{"compound": "Mo3S3Se2Te", "space_group": "Cm, monoclinic", "system": "ε_biax = -1.5% in the (001) plane", "method": "MACE-MPA-0+D3(BJ) (machine-learned potential)", "frequency of the lowest Γ-point optical mode (negative values denote imaginary frequencies) [cm⁻¹]": 99.86}